DFT results

TiIr6Zn5 (space group Cmmm); r²SCAN; ρλ product along the least favorable axis: 11.5 ×10⁻¹⁶ Ω m²
orthorhombic Ge1 Se4 Y5 (space group Immm); r²SCAN; ρλ product along the least favorable axis: 23.0 ×10⁻¹⁶ Ω m²